Calculated properties

* Li3Au3H4F2 (#8): DFT (PBEsol) bulk elastic modulus 46 GPa
* half-Heusler NaCdAs: PET-MAD-S 1.6 (machine-learned potential) bulk elastic modulus 44 GPa
* ZnHg4Se2Te3 (I-4m2): Stillinger-Weber (force field) bulk elastic modulus 47 GPa
* InYO2 (#194): DFT-LDA bulk elastic modulus 120 GPa
* Ca2MgO3 (#164): DFT (PBEsol) bulk elastic modulus 125 GPa
* ScHf3Zr2 (#189): DFT (PBEsol) bulk elastic modulus 99 GPa
* RuCo2Ni2 (#166): MACE-MPA-0 (machine-learned potential) bulk elastic modulus 219 GPa
* Co2NiAl3 (#12): HSE06 hybrid DFT bulk elastic modulus 173 GPa
* Cd3Sn3Se2Te4 (C2/m): DFT (PBEsol) bulk elastic modulus 53 GPa
* MgCu2SiTe3Se (Cm): SevenNet-0 (machine-learned potential) bulk elastic modulus 48 GPa
* La7Al (#225): SevenNet-0 (machine-learned potential) bulk elastic modulus 27 GPa
* Hg3Bi2I2 (#2): rVV10 (remark: doubtful: it relaxed to a cell whose proportions differ from the given one's by over 8%) bulk elastic modulus 20 GPa
* YAuZnAl2 (#107): HSE06 hybrid DFT bulk elastic modulus 95 GPa
* Sr4TeSe3 (#123): DFT (PBEsol) bulk elastic modulus 42 GPa
* Sr2ScAg3 (P4/mmm): HSE06 hybrid DFT bulk elastic modulus 38 GPa
* Y3PtZn3Si2 (P-62m): PET-OMat-S (machine-learned potential) bulk elastic modulus 89 GPa
* TaTiWSi6 (#42): PET-MAD-S 1.6 (machine-learned potential) bulk elastic modulus 159 GPa
* VTaRh6 (#123): DFT (PBEsol) bulk elastic modulus 290 GPa
* EuMg2Au (#63): HSE06 hybrid DFT bulk elastic modulus 38 GPa
* Sn2HfS3Se3 (#156): rVV10 bulk elastic modulus 35 GPa
* MgTiCu2 (#123): PET-OMat-S (machine-learned potential) bulk elastic modulus 87 GPa
* InBNAs (#38): PET-OMat-S+D3(BJ) (machine-learned potential) bulk elastic modulus 68 GPa
* Na2TaBiO6 (R3): DFT (PBEsol) bulk elastic modulus 129 GPa
* KLi2P (#59): PET-OMAD-S+D3(BJ) (machine-learned potential) bulk elastic modulus 26 GPa
* ZrTaNb (#107): DFT (PBEsol) bulk elastic modulus 141 GPa
* VRh4 (#87): DFT (PBEsol) bulk elastic modulus 284 GPa
* Rb3AuCl2 (#139): PET-OMat-S (machine-learned potential) bulk elastic modulus 11 GPa
* Al3Ga2N4P (#44): PET-OMat-S (machine-learned potential) bulk elastic modulus 145 GPa
* CuZn2Ga (#25): PET-OMAD-S (machine-learned potential) bulk elastic modulus 94 GPa
* Hf2Ti3ZrN6 (#164): PET-MAD-S 1.6 (machine-learned potential) bulk elastic modulus 231 GPa
* KRbBi2S4 (#5): PET-OMAD-S (machine-learned potential) bulk elastic modulus 18 GPa
* YPd2P2 (#123): PET-OMat-S (machine-learned potential) bulk elastic modulus 120 GPa